We ran r²SCAN on triclinic ordered Mg$_{0.5}$Cd$_{0.5}$AgScTe$_{3}$ (space group P1) and found that its transverse speed of sound in a polycrystal is 1.347 km/s and its elastic Debye temperature is 139.7 K.
We ran GGA-PBEsol on orthorhombic Al$_{4}$GaN$_{3}$O$_{3}$ (space group Pmm2) and found that its transverse speed of sound in a polycrystal is 4.177 km/s and its elastic Debye temperature is 613.2 K.
When tetragonal BiLaO$_{8}$V$_{2}$ (space group I$\bar{4}$m2) is calculated with GGA-PBEsol, the transverse speed of sound in a polycrystal is 2.510 km/s and the elastic Debye temperature is 344.5 K.
When monoclinic ordered CsLiCdTe$_{1.5}$Se$_{0.5}$ (space group C2) is calculated with PET-OMat-S (machine-learned potential), the transverse speed of sound in a polycrystal is 1.399 km/s and the elastic Debye temperature is 143.1 K.
We ran GGA-PBEsol on tetragonal ordered RbLiTe$_{0.75}$Se$_{0.25}$ (space group I4mm) and found that its transverse speed of sound in a polycrystal is 1.756 km/s and its elastic Debye temperature is 186.9 K.
We ran GGA-PBEsol on orthorhombic AlGaHgSc (space group Pmmm) and found that its transverse speed of sound in a polycrystal is 2.523 km/s and its elastic Debye temperature is 318.6 K.
We ran MACE-MPA-0 (machine-learned potential) on orthorhombic Al$_{3}$Co$_{2}$Fe$_{4}$Si$_{3}$ (space group Imm2) and found that its transverse speed of sound in a polycrystal is 4.550 km/s and its elastic Debye temperature is 682.5 K.
We ran GGA-PBEsol on cubic ordered Mg$_{2}$Sn$_{0.75}$Ge$_{0.25}$ (space group Pm$\bar{3}$m) and found that its transverse speed of sound in a polycrystal is 2.872 km/s and its elastic Debye temperature is 326.5 K.
We ran PET-OMat-S (machine-learned potential) on BaSrPt2Ga2Sn4 (space group Amm2) and found that its transverse speed of sound in a polycrystal is 1.767 km/s and its elastic Debye temperature is 200.2 K.
When monoclinic ordered Cd$_{0.25}$Zn$_{0.75}$Se$_{0.5}$S$_{0.25}$Te$_{0.25}$ (space group Cm) is calculated with Stillinger-Weber (force field), the transverse speed of sound in a polycrystal is 2.490 km/s and the elastic Debye temperature is 284.8 K.
We ran GGA-PBEsol on orthorhombic MgMoO$_{4}$ (magnesium molybdate) (space group Cmcm) and found that its transverse speed of sound in a polycrystal is 3.221 km/s and its elastic Debye temperature is 450.1 K.
We ran PET-OMat-S (machine-learned potential) on triclinic Cd$_{3}$Hg$_{2}$MgSe$_{2}$Te$_{4}$ (space group P1) and found that its transverse speed of sound in a polycrystal is 1.538 km/s and its elastic Debye temperature is 158.8 K.